Simulation summary

| crystal | space group | functional | result |
|---|---|---|---|
| Zr3Co2Au3 | P-62m | DFT (r2SCAN) | closest Zr–Co contact distance 2.66 Å; closest Co–Au contact distance 2.76 Å |
| LaNiAuGe2 | P4/nmm | DFT (r2SCAN) | principal component of the electric field gradient at the lanthanum site 1.71 ×10²¹ V/m²; La quadrupolar asymmetry parameter η_Q 0.00; magnitude of C_Q(La) 8.50 MHz; highest-frequency La NQR line 1.82 MHz; principal component of the electric field gradient at the nickel site -1.57 ×10²¹ V/m²; Ni quadrupolar asymmetry parameter η_Q 0.00 |
| MnV2S4 | C2/m | DFT (r2SCAN) | electron effective mass 1.50 m_e |
| CuF2·2H2O | C2/m | r²SCAN+rVV10 shifted to the HSE06 gap | lowest photon energy with direct absorption coefficient α_dir ≥ 1 μm⁻¹ 5.30 eV; computed absorption onset relative to the band gap 0.03 eV; lowest photon energy with direct absorption coefficient α_dir ≥ 10 μm⁻¹ 5.90 eV; direct absorption coefficient at 589 nm 0.00 per μm; ideal solar cell efficiency for a 0.5 μm thick absorber with direct absorption only 0.0 % |
| Rb2LiGeI5 | Cmc21 | r²SCAN+rVV10 | atomic volume 39 Å³ per atom |
| Cu12GeSi3 | P4/mmm | DFT (r2SCAN) | R at λ = 450 nm 49 %; R at λ = 550 nm 77 %; R at λ = 633 nm 84 %; R at λ = 650 nm 84 % |
| C20H20CoN6O10 | P-1 | r²SCAN+rVV10 | minimum C–C interatomic distance 1.36 Å; closest Co–N contact distance 2.06 Å |
| Ba3Sr3As4P2 | P-62m | r²SCAN+rVV10 | shear modulus of elasticity 21.7 GPa; elastic modulus (E) 55.5 GPa; lateral contraction ratio ν 0.28; crystal density 4.44 g/cm^3; hydrostatic bulk modulus 42.2 GPa; universal elastic anisotropy index 0.08 |